Q: What does GGA-PBE give for the cesium indium iodide CsIn2I6 (F222)?
A: The E_form is -0.76 eV per atom.

Q: What does GGA-PBE give for the hafnium cobalt silicide HfCo3Si2 (P6/mmm)?
A: The E_form is -0.66 eV per atom.

Q: What does r²SCAN give for LiSiON (Iba2)?
A: The E_form is -2.03 eV per atom.

Q: What does r²SCAN give for the yttrium chromium boride YCrB4 (Pbam) (no spin)?
A: The E_form is -0.66 eV per atom.

Q: What does r²SCAN give for BaPd2Zn3 (P6/mmm)?
A: The E_form is -0.48 eV per atom.

Task: estimate the GGA-PBE result for the scandium platinum tin telluride Sc2Pt2SnTe (I-42d).
Answer: E_form -1.10 eV per atom

Q: What does r2SCAN+rVV10 give for ordered MgSe0.5S0.5 (R-3m)?
A: The E_form is -1.57 eV per atom.

Task: estimate the r2SCAN+rVV10 result for AlTcI3Cl4 (P63mc).
Answer: E_form -1.01 eV per atom